Calculated properties

La2O3 (0001) facet (hexagonal phase, hydroxylated with OH, rearranged) after an areal HF uptake of 3.3 nm⁻², removal of one surface atom as LaF3(g), 1.20 nm² cell; r2SCAN+rVV10 (remark: not checked against measurements; a rebuilt layer, which a real surface needn't reach; an upper bound); removal energy at the easiest site found, with any ligands taken from the surface 6.55 eV
originally adsorbate-free Si(100) with buckled dimer rows in p(2×2) order, with 1.7 HF nm⁻² added by adsorption, removal of one surface atom as SiF2(g), 1.18 nm² cell; HSE06//r2SCAN+rVV10 (remark: not checked against measurements; an upper bound); removal energy at the easiest site found, with any ligands taken from the surface 5.30 eV
Si0.5Ge0.5(100)-(2×1) with one H per dimer atom, after Br substitution of 6.5 H per nm², removal of one surface atom as GeBr(g), 1.23 nm² cell; rev-vdW-DF2//r2SCAN+rVV10 (remark: not checked against measurements; an upper bound; one random arrangement of the alloy); removal energy at the easiest site found, with any ligands taken from the surface 4.43 eV
HBr-adsorbed AlN(10-10) (surface density 6.5 HBr nm⁻², no preadsorbed species), removal of one surface atom as AlBr3(g), 0.93 nm² cell; RPBE//r2SCAN+rVV10 (remark: not checked against measurements; an upper bound); removal energy at the easiest site found, with any ligands taken from the surface 2.12 eV
initially bare Cu(110), after adsorbing 5.6 Cl per nm², removal of one surface atom as CuCl(g), 0.72 nm² cell; rev-vdW-DF2//r2SCAN+rVV10 (remark: not checked against measurements; an upper bound); removal energy at the easiest site found, with any ligands taken from the surface 3.74 eV
amorphous HfO2 with 6.7 OH per nm², after replacing 6.7 OH per nm² by Br, removal of one surface atom as HfBr4(g), 1.20 nm² cell; r2SCAN+rVV10 (remark: not checked against measurements; a rebuilt layer, which a real surface needn't reach; an upper bound; one patch of a glass that a learned potential made); removal energy at the easiest site found, with any ligands taken from the surface 3.96 eV
originally adsorbate-free Ge(100) with buckled dimer rows in p(2×2) order, with 1.6 HBr nm⁻² added by adsorption, removal of one surface atom as GeBr2(g), 1.28 nm² cell; rev-vdW-DF2//r2SCAN+rVV10 (remark: not checked against measurements; an upper bound); removal energy at the easiest site found, with any ligands taken from the surface 3.10 eV
Ru(0001), with a quarter layer of O in hcp hollows (2×2), after adsorbing 23.8 F per nm², removal of one surface atom as RuO2F2(g), 1.01 nm² cell; r2SCAN+rVV10 (remark: not checked against measurements; a rebuilt layer, which a real surface needn't reach; an upper bound); removal energy at the easiest site found, with any ligands taken from the surface 3.83 eV
rearranged form of bare C54-TiSi2(001), after adsorbing 7.7 H per nm², removal of one surface atom as Ti(g), 1.57 nm² cell; rev-vdW-DF2//r2SCAN+rVV10 (remark: not checked against measurements; a rebuilt layer, which a real surface needn't reach; an upper bound); removal energy at the easiest site found, with any ligands taken from the surface 7.69 eV
TiN(100), initially unterminated, after 5.6 N/nm² were exchanged for 3 Cl each, removal of one surface atom as TiCl4(g), 0.71 nm² cell; RPBE//r2SCAN+rVV10 (remark: not checked against measurements; a rebuilt layer, which a real surface needn't reach; an upper bound); removal energy at the easiest site found, with any ligands taken from the surface 0.51 eV
initially bare W(110), after adsorbing 28.3 O per nm², removal of one surface atom as WO(g), 0.85 nm² cell; RPBE//r2SCAN+rVV10 (remark: not checked against measurements; a rebuilt layer, which a real surface needn't reach; an upper bound); removal energy at the easiest site found, with any ligands taken from the surface 8.52 eV
rearranged form of amorphous InGaZnO4 with OH, after replacing 6.9 OH per nm² by Cl, removal of one surface atom as ZnCl2(g), 1.16 nm² cell; HSE06//r2SCAN+rVV10 (remark: not checked against measurements; a rebuilt layer, which a real surface needn't reach; an upper bound; one patch of a glass that a learned potential made); removal energy at the easiest site found, with any ligands taken from the surface 2.35 eV
initially bare α-Al2O3(0001), after adsorbing 7.3 HCl per nm², removal of one surface atom as H2O(g), 1.37 nm² cell; r2SCAN+rVV10 (remark: not checked against measurements; a rebuilt layer, which a real surface needn't reach; an upper bound); removal energy at the easiest site found, with any ligands taken from the surface 2.26 eV
F-covered Al(110) at a coverage of 26.7 F atoms/nm², starting from the clean surface, removal of one surface atom as AlF3(g), 0.90 nm² cell; rev-vdW-DF2//r2SCAN+rVV10 (remark: not checked against measurements; a rebuilt layer, which a real surface needn't reach; an upper bound); removal energy at the easiest site found, with any ligands taken from the surface 3.50 eV
β-Si3N4(10-10) slab, initially clean, following replacement of nitrogen by fluorine (6.0 N nm⁻², 3 F for each), removal of one surface atom as SiF4(g), 1.32 nm² cell; r2SCAN+rVV10 (remark: not checked against measurements; a rebuilt layer, which a real surface needn't reach; an upper bound); removal energy at the easiest site found, with any ligands taken from the surface 3.10 eV
I-covered Ir(111) at a coverage of 1.3 I atoms/nm², starting from the clean surface, removal of one surface atom as Ir(g), 0.76 nm² cell; r2SCAN+rVV10 (remark: not checked against measurements; an upper bound); removal energy at the easiest site found, with any ligands taken from the surface 9.13 eV
initially bare wurtzite ZnO(10-10), after adsorbing 1.5 HBr per nm², removal of one surface atom as ZnBr2(g), 1.34 nm² cell; RPBE//r2SCAN+rVV10 (remark: not checked against measurements; an upper bound); removal energy at the easiest site found, with any ligands taken from the surface 2.67 eV
initially bare InP(110), after adsorbing 4.1 Cl per nm², removal of one surface atom as InCl3(g), 1.47 nm² cell; RPBE//r2SCAN+rVV10 (remark: not checked against measurements; a rebuilt layer, which a real surface needn't reach; an upper bound); removal energy at the easiest site found, with any ligands taken from the surface 2.49 eV
single-layer MoS2 after substitution of 2 O for each of 5.7 S atoms per nm², removal of one surface atom as SO2(g), 1.40 nm² cell; rev-vdW-DF2//r2SCAN+rVV10 (remark: not checked against measurements; a rebuilt layer, which a real surface needn't reach; an upper bound); removal energy at the easiest site found, with any ligands taken from the surface 1.29 eV
F-covered Mo(110) at a coverage of 7.2 F atoms/nm², starting from the clean surface, removal of one surface atom as MoF4(g), 0.84 nm² cell; rev-vdW-DF2//r2SCAN+rVV10 (remark: not checked against measurements; an upper bound); removal energy at the easiest site found, with any ligands taken from the surface 7.36 eV